Computed values

HSEsol run on SnPb2S3 (Immm), (100) surface, 8.3 Å film finished: calculated minimum direct energy gap = 1.641 eV